Simulation summary

Task: estimate the DFT (PBEsol) result for the band of the Si-O stretch of O bonded to Hf and Si (mixed with the bend of OH bonded to Hf and Si; the higher in wavenumber of 2 such; one mode per cell) at the reacting site after the step O-H* + O-Hf(OH)3* → (O)2Hf(OH)2* + H2O (earlier: HfCl4 binds at O-H and loses Cl as HCl, then H2O replaces the grafted group's Cl with OH, releasing HCl (three times)) on a-SiO2 (4.1 OH/nm²) (cell area 1.5 nm²) (remark: not checked against measurements; one small patch, and a learned potential made the glass; the product may have lower forms).
Answer: absolute IR intensity A per cell (E-field perpendicular to the surface) 300 km/mol